Simulation summary

[HSE06 hybrid DFT] monoclinic HfO2, C interstitial (C_{i}), charge +1, spin 1/2, about C1 symmetry, nucleus: C with 2 O at 1.41 to 1.42 Å and 2 Hf at 2.32 to 2.39 Å, part of the defect and with the most spin: ¹³C isotropic hyperfine parameter a_iso = 122 MHz, ¹³C anisotropic hyperfine parameter b (A∥ = a + 2b) = 67.3 MHz, site spin magnetisation (Voronoi-cell integration) = 0.613 electrons, s-orbital spin population in the atom's PAW sphere = 0.028 electrons, l = 1 component of the spin population in the atom's PAW sphere = 0.335 electrons
[DFT (PBEsol)] hydroxylated α-Al2O3(0001) with a bridging OH density of 15.3 nm⁻², band of the bend of OH bonded to two Al (the 3rd highest in wavenumber of 3 such; 2 modes per cell) at the reacting site before the step O-H* + O-HfCl3* → (O)2HfCl2* + HCl (earlier: HfCl4 binds at O-H and loses Cl as HCl), lateral cell size 1.4 nm² (remark: not checked against measurements; less sure, as it couples to atoms that were held; rough, from few k-points): infrared band strength per cell, summed over the two in-plane axes = 640 km/mol
[HSE06 ΔSCF on r²SCAN geometries] a-InGaZnO4, Ga atom (with a share of the trapped electrons; neighbours O at 1.84, 1.90 and 1.99 Å; nearest metal Zn at 2.51 Å; 1.69 Å from the defect) at an O vacancy (charge 0; the missing O was bonded to 1 In, 1 Ga and 2 Zn; nearest metals Ga at 1.7 Å, Zn at 1.8 Å, Zn at 2.3 Å, In at 2.4 Å and Zn at 3.2 Å) (remark: not checked against measurements; a learned potential made the glass): ΔEB(Ga 2p) with respect to the pristine-film Ga average = -1.01 eV
[ωB97M-V//PBE0-D3(BJ)] gas-phase reaction Ge(triaz)2 → Ge(triaz) + triaz, triaz: 1,3-diisopropyltriazenido (remark: not checked against measurements): bond dissociation enthalpy at 298 K = 287.1 kJ/mol, free energy change ΔG for the reaction at 298 K, 1 bar = 219 kJ/mol, free energy change ΔG for the reaction at 500 K, 1 bar = 171 kJ/mol, free energy change ΔG for the reaction at 700 K, 1 bar = 123 kJ/mol
[ωB97X-D3(BJ)] gaseous InS⁺, triplet, cation of: indium monosulfide: d(In–S) = 3.020 Å
[r²SCAN+rVV10] vacuum-separated ZrO2 (110) slab containing 8 cation layers and constructed from the monoclinic structure (space group P21/c), 39 Å² surface cell, 1 × (one O swapped for 2 F) on each of the top and bottom faces (remark: not checked against measurements; the k-mesh can miss a band edge): ionisation energy I (mean of top and bottom faces) = 8.28 eV, mean of the top- and bottom-surface EAs = 4.03 eV, calculated electronic band gap (counting any surface states) = 4.2 eV
[r²SCAN on r²SCAN+rVV10 geometries] clean, distorted cubic TaN(100) surface, C atom (bonded to H, 2 C and Hf; one of 5 alike) of intact adsorbed HfCp(NMe2)3, adsorption density 0.65 nm⁻² (remark: the thin slab distorts; the surface is metastable, as it has a lower form; a bond of the surface opens): ground-state partial charge on C from Bader analysis = -0.11 e
[r²SCAN on HSE06 geometries] h-BN (P63/mmc), vacancy of N next to interstitial H, at the measured lattice, charge -1, spin 1/2, about Cs symmetry, nucleus: N with 3 B at 1.44 to 1.45 Å, 3.28 Å from the atom with the most spin, mean of 2 alike (remark: in a test radical the isotropic part was over 25% off the all-electron value): isotropic part of the nitrogen-14 hyperfine tensor = 2.57 MHz, ¹⁴N anisotropic hyperfine constant b (A∥ = a + 2b) = 0.46 MHz
[transition-state theory on rev-vdW-DF2//r²SCAN+rVV10] bare Ru(0001), reaction Ru(dmbd)(CO)3 → Ru(dmbd)(CO)3* (between the inhibitors; Ru(dmbd)(CO)3 = tricarbonyl(2,3-dimethylbutadiene)ruthenium) at a full inhibitor layer of (dimethylamino)trimethylsilane (bound by SiMe3(NMe2) → SiC5H14N* + ½ H2; 1.9 per nm²), 1.57 nm² cell, gas at 10 Pa (remark: not checked against measurements; from a constrained structure, not a true saddle; the inhibitors move aside, over an unknown barrier; the top may be a constrained point on the way into the layer; with estimated vibrations): log10 of the net rate per site in s⁻¹ at 150 °C, ignoring competing reactions = -15.7, log10 of the net rate per site in s⁻¹ at 250 °C, ignoring competing reactions = -13.2, log10 of the net rate per site in s⁻¹ at 350 °C, ignoring competing reactions = -11.4
[transition-state theory on r²SCAN+rVV10 with rev-vdW-DF2's prefactor] single Al_ad on clean W2N(001) (β-Mo2N type, tetragonal) (remark: this method missed its lab check on barriers; the slab's magnetism may be an artefact; the surface is metastable, as it has a lower form): per-path rate constant for hopping in the lowest-barrier direction at 25 °C = 2.4e-06 s⁻¹, per-path rate constant for hopping in the lowest-barrier direction at 100 °C = 0.012 s⁻¹, per-path rate constant for hopping in the lowest-barrier direction at 250 °C = 200 s⁻¹, per-path rate constant for hopping in the lowest-barrier direction at 400 °C = 45000 s⁻¹
[harmonic transition-state theory on RPBE//rev-vdW-DF2] reaction AlCl* → Al* + Cl* on Al-terminated θ-CuAl2(001): 200 °C forward rate constant, log10(k/s⁻¹) = 11.4, 300 °C forward rate constant, log10(k/s⁻¹) = 11.5, 400 °C forward rate constant, log10(k/s⁻¹) = 11.7, log₁₀(k_−1/s⁻¹), reverse step, per site with θ = 1 for each reacting adsorbate, T = 300 °C = 8.3, log10 of the reactive sticking probability at 300 °C = 0.0
[r²SCAN molecular dynamics] W(100) without adsorbates, one impact of a neutral 8 eV He atom, incident along the normal, on a line that passes 0.42 Å from W at the top and 1.76 Å from W 1.5 Å below the top, slab at 0 K (remark: not checked against measurements; one trajectory, not a mean): kinetic energy of the reflected helium atom = 7.50 eV, ratio of outgoing to incoming kinetic energy for scattered helium = 93.8 %, θf (scattered He, from normal) = 34 °, angular deflection of the scattered helium from its initial direction = 146 °
[LAK + Boltzmann transport with a constant relaxation time] NiCo2S4 (Fd-3m), r2SCAN structure (remark: the same calculation in r2SCAN missed its lab check on Hall coefficients for a constant mean free path): ordinary RH at 295 K (low-field limit, negative if electron-like) = -1.94 ×10⁻¹⁰ m³/C
[PBEsol (partly with r²SCAN force constants) + T-matrix and Boltzmann transport] 4H-SiC, Au at the Si position (AuSi), 4H polytype, hexagonal Si site, charge state -1, 2 unpaired electrons, free-carrier scattering neglected, defect concentration 1×10²⁰ cm⁻³, T = 300 K, RTA (remark: the same calculation in r2SCAN missed its lab check on dopants that give free carriers; the defect's scattering is probably a little low; leaves out scattering by the defect's spin or reorientation; from a small supercell, whose images affect the defect strongly; rough, as its distortion may be an artifact of one k-point; the force constants are rough; sensitive to a small gap between the defect's levels): frequency below which phonons contribute 50% of κL = 5.6 THz, phonon mean free path ℓ at which the normalised accumulated κ is 50% = 72 nm
[LDA on r²SCAN+rVV10 geometries] wurtzite Al0.67Sc0.33N(0001) capacitor with short-circuited Pt(111) electrodes, 8 cation planes thick, ordered alloy with zigzag chains of the rarer cation, fcc Pt strained to fit the film, abrupt single-domain model, with 2/3 N added for each outermost cation at its top interface, polarized away from the top interface (remark: the same calculation in HSE06 missed its lab check; an electrode reconstructed): EC − EF at the interface that the polarisation points away from = 1.94 eV, electron Schottky barrier height with polarization pointing toward the interface = 1.75 eV, hole Schottky barrier height with polarization pointing away from the interface = 0.79 eV, hole injection barrier at the electrode to which the polarization points = 0.98 eV
[ωB97M-V//ωB97X-D3(BJ)] gas-phase dissociation AuMe2(PMe3)⁺ → AuMe2⁺ + PMe3 (remark: not checked against measurements): 0 K dissociation energy = 2.69 eV
[r²SCAN+rVV10] 3R-MoS2, Ru interstitial (Ru_{i}) (remark: the spin is unsure; a lower state may be missing): μ_Ru in the PAW sphere at defect charge state q = 0 = 0.83 Bohr magnetons, μ_Ru in the PAW sphere at defect charge state q = -1 = 0.35 Bohr magnetons
[ωB97X-D3(BJ)] gaseous FeMe⁺, quintet, cation of: methyliron: energy of zero-point vibrations = 0.940 eV, lowest normal-mode frequency (harmonic) = 557 1/cm, ω_max (harmonic) = 3165 1/cm
[ωB97M-V/SMD//B3LYP-D4 with no outer waters] aqueous-phase [Zr(H2PO2)(OH)3(H2O)2], distorted octahedral, singlet, ligand bound by 1 O; ligand, in any protonation state: hypophosphite: highest occupied orbital eigenvalue εH = -10.598 eV, LUMO energy (may be a diffuse state) = 0.627 eV, continuum solvation energy = -161.3 kJ/mol, electric dipole moment = 10.01 D
[transition-state theory on ωB97M-V//r²SCAN+rVV10] a-SiO2 with a surface OH coverage of 4.1 per nm², (benzene)(1,3-cyclohexadiene)ruthenium adsorbed on a full inhibitor layer of (dimethylamino)trimethylsilane (bound by SiMe3(NMe2) + H* → SiC3H9* + C2H7N; 2.8 per nm²), lateral cell area: 1.45 nm² (remark: not checked against measurements; one patch of a glass that a learned potential made; the slab has a lower form; with estimated vibrations): Arrhenius Ea for molecular desorption at 250 °C = 0.66 eV, log10 of the first-order rate constant for molecular desorption in s⁻¹ at 150 °C = 10.1, log10 of the first-order rate constant for molecular desorption in s⁻¹ at 250 °C = 11.6, log10 of the first-order rate constant for molecular desorption in s⁻¹ at 350 °C = 12.6
[PBE0-D3(BJ)/SMD//B3LYP-D4] Si–C bond cleavage by aqueous HF2⁻ in the low-k organosilicate cluster model Si(CH3)2(OH)-CH3, direct mechanism with no adduct intermediate, 3 additional explicit waters, etchant concentration 1 mol/L (remark: this method missed its lab check; B3LYP-D4 and ωB97M-V disagree, so the saddle may be misplaced): Gibbs free energy of activation ΔG‡ at 25 °C for the greatest climb from the reactants or any previously reached minimum = 170.0 kJ/mol, log10 k (Eyring, per bond, k in s⁻¹, 25 °C, 1 M etchant) = -17.0
[r2SCAN meta-GGA] Si (Fd-3m), isotropic in-plane tensile strain, (110) orientation, out-of-plane lattice spacing optimized: energy relative to the unstrained crystal at 0.8% in-plane biaxial strain = 1.8 meV atom⁻¹, energy relative to the unstrained crystal at 2% in-plane biaxial strain = 10.9 meV atom⁻¹, energy relative to the unstrained crystal at 4% in-plane biaxial strain = 42.4 meV atom⁻¹, energy relative to the unstrained crystal at 6% in-plane biaxial strain = 92.3 meV atom⁻¹, energy relative to the unstrained crystal at 8% in-plane biaxial strain = 158.0 meV atom⁻¹, energy relative to the unstrained crystal at 10% in-plane biaxial strain = 237.1 meV atom⁻¹
[a collision-limit estimate on ωB97M-V//PBE0-D3(BJ)] gas-phase reaction Ni(CO)3(py) → Ni(CO)2(py) + CO, py: pyridine (remark: not checked against measurements; unsure, as CCSD(T) disagrees): common logarithm of an upper bound on the high-pressure-limit rate constant in s⁻¹ at 200 °C = 7.2, common logarithm of an upper bound on the high-pressure-limit rate constant in s⁻¹ at 300 °C = 8.9, common logarithm of an upper bound on the high-pressure-limit rate constant in s⁻¹ at 400 °C = 10.1
[r2SCAN meta-GGA] Cu (Fm-3m), Ru-H pair (Ru on Cu's site and interstitial H), 108-site supercell, 4.01 Å apart, sharing 1 host neighbour, H beside 6 Cu (remark: not checked against measurements): binding energy Eb (positive values indicate an attractive interaction) = 0.040 eV
[PBE0-D3(BJ)//ωB97X-D3(BJ)] gaseous TaCl5(NMe3), name: pentachloro(trimethylamine)tantalum (remark: not checked against measurements): vertical ionisation energy (VIE) = 10.07 eV, ionization energy (adiabatic, cation in loosely held pieces) = 8.18 eV, vertical EA = 1.92 eV, AEA = 2.21 eV, negative-ion vertical detachment energy = 2.46 eV
[r2SCAN meta-GGA] IrAl (Pm-3m), [001](110) slip, ε⊥ = +3% (tension positive), energies as enthalpies at the resulting constant normal stress: modulus of the Burgers vector for this slip = 2.994 Å
[r²SCAN+rVV10] initially clean (100) surface of MgO after 5.7 O per nm² have each been replaced by 2 Cl, lateral cell area of 1.41 nm² (remark: a rebuilt layer, which a real surface needn't reach): change in the vacuum level from the unmodified surface, with potentials aligned deep in the slab = 1.90 eV
[a collision-limit estimate on ωB97M-V//PBE0-D3(BJ) with Lindemann falloff] the gas-phase reaction Al(CH3CH(CH2)CH3)2(iPr-amd) → Al(CH3CH(CH3)NC(CH3)NCHCH3)(CH3CH(CH2)CH3)2 + CH3, iPr-amd: N,N'-diisopropylacetamidinate (remark: not checked against measurements): log10(k_max / s⁻¹) at 300 °C in 100 Pa N2, with k_max an upper bound on the rate constant = -9.9
[vdW-DF2] thiophene adsorbed on bare Rh(111), intact molecule, surface coverage 1.01 nm^-2 (remark: the same calculation in r2SCAN+rVV10 missed its lab check; at best metastable, as a reacted form is lower in r2SCAN+rVV10): adsorption energy (negative if bound) = -1.20 eV
[B2GP-PLYP-D3(BJ)//ωB97X-D3(BJ)] the gas-phase dissociation GeH2(py) → GeH(py) + H, py: pyridine (remark: not checked against measurements): bond strength (BDE, 0 K) = 2.85 eV
[r²SCAN+rVV10] β-Si3N4(0001) with 6.0 NH2 and 6.0 NH per nm², gain peak (mostly the C-H stretch of CH3 bonded to N) in the infrared difference spectrum (after less before, reacting groups only, field normal to the surface, 20 cm-1 line width) of the step N-H* + Hf(NEtMe)4 → N-Hf(NEtMe)3* + HNEtMe, 1.5 nm² cell (remark: not checked against measurements; the product may have lower forms): increase in infrared intensity per cell (equivalent single line of the same height) = 36 km/mol
[HSE06 hybrid DFT] alpha-As2Te3 (C2/m), Mg on As's site, on the 4i site with 6 Te neighbours at a mean 2.88 Å: r_min(Mg–Te), charge state q = -1 = 2.85 Å, Mg off-site displacement, q = -1 = 0.06 Å